Calculated properties

According to DFT (PBEsol), rhombohedral GaInMn$_{2}$Ni$_{4}$ in R$\bar{3}$m (-1.2% axial strain in the [1$\bar{1}$00] direction) has a density of states N(E) averaged over approximately E$_{F}$ ± 0.2 eV of 0.657 states/eV per atom, a spin polarization near E$_{F}$ of -28.30 %, a maximum local spin moment of 3.354 μB, an E$_{strain}$ of 0.624 meV/atom and a uniaxial stress σ (positive in tension) of -1.397 GPa. At the DFT (PBE) level, hcp Sc in P63/mmc shows a density of states N(E) averaged over approximately E$_{F}$ ± 0.2 eV of 2.035 states/eV per atom and a ⟨v$_{F}$⟩ of 2.241 10⁵ m/s. According to LAK, orthorhombic PdPtSiSn in Pmc2$_{1}$ has a density of states N(E) averaged over approximately E$_{F}$ ± 0.2 eV of 0.216 states/eV per atom. According to SCAN, cubic CoNiW$_{2}$ in Fm$\bar{3}$m (at a pressure of 6 GPa) (remark: doubtful) has a density of states N(E) averaged over approximately E$_{F}$ ± 0.2 eV of 1.456 states/eV per atom and a ⟨v$_{F}$⟩ of 2.948 10⁵ m/s. According to DFT (PBE), a two-dimensional (2D) nanosheet of Mo$_{3}$S$_{12}$W has a density of states N(E) averaged over approximately E$_{F}$ ± 0.2 eV of 0.349 states/eV per atom. At the AM05 level, trigonal MoW$_{2}$ in P$\bar{3}$m1 (biaxially strained by +1.5% in the (0001) plane, cell otherwise fixed) shows a density of states N(E) averaged over approximately E$_{F}$ ± 0.2 eV of 0.500 states/eV per atom and a ⟨v$_{F}$⟩ of 7.693 10⁵ m/s. At the DFT (PBEsol) level, orthorhombic HfN$_{3}$TiZr in Imm2 shows a density of states N(E) averaged over approximately E$_{F}$ ± 0.2 eV of 0.377 states/eV per atom. At the DFT-LDA level, tetragonal S$_{4}$TiZr in I$\bar{4}$m2 (remark: doubtful) shows a density of states N(E) averaged over approximately E$_{F}$ ± 0.2 eV of 0.141 states/eV per atom. According to DFT (PBE), hexagonal Ge$_{3}$Sn in P$\bar{6}$m2 has a density of states N(E) averaged over approximately E$_{F}$ ± 0.2 eV of 0.452 states/eV per atom. At the r2SCAN meta-GGA level, rhombohedral CHfMoN in R3m shows a density of states N(E) averaged over approximately E$_{F}$ ± 0.2 eV of 0.373 states/eV per atom and a ⟨v$_{F}$⟩ of 5.390 10⁵ m/s. At the DFT (PBE) level, FeCo2Pd in P4mm shows a density of states N(E) averaged over approximately E$_{F}$ ± 0.2 eV of 0.864 states/eV per atom, a ⟨v$_{F}$⟩ of 3.345 10⁵ m/s, a spin polarization near E$_{F}$ of -62.34 % and a maximum local spin moment of 2.804 μB. According to DFT (PBEsol), B2 AlCo in Pm$\bar{3}$m has a density of states N(E) averaged over approximately E$_{F}$ ± 0.2 eV of 0.442 states/eV per atom and a ⟨v$_{F}$⟩ of 3.137 10⁵ m/s. At the DFT-LDA level, MoPt5 in Cm shows a density of states N(E) averaged over approximately E$_{F}$ ± 0.2 eV of 0.977 states/eV per atom. At the DFT (PBEsol) level, rhombohedral In$_{5}$Sn in R32 (ε$_{biax}$ = +2% in the (0001) plane) (remark: doubtful: the k-mesh, or the interpolation on it, may be too coarse) shows a density of states N(E) averaged over approximately E$_{F}$ ± 0.2 eV of 0.493 states/eV per atom. According to r2SCAN meta-GGA, tetragonal As$_{2}$Ni$_{3}$Pt$_{3}$ in P$\bar{4}$m2 has a density of states N(E) averaged over approximately E$_{F}$ ± 0.2 eV of 0.974 states/eV per atom. According to DFT (PBEsol), corundum O$_{3}$V$_{2}$ in R$\bar{3}$c (lattice fixed to that of Cr$_{2}$O$_{3}$) has a density of states N(E) averaged over approximately E$_{F}$ ± 0.2 eV of 0.849 states/eV per atom and a maximum local spin moment of 1.088 μB. Measurements on unstrained O3V2 (R-3c) find an ordered moment of 1.2 μB (for V).